crystal & case & theory & remark & enthalpy minus the summed enthalpies of the isolated reactants, all at 298 K [kJ/mol] \\
\hline
the reactant complex of the gas-phase abstraction Zn(C2H5)2 + OH → Zn(CH3CH)(C2H5) + H2O & doublet & r²SCAN-D4//ωB97X-D3(BJ) & not checked against measurements & -189.1 \\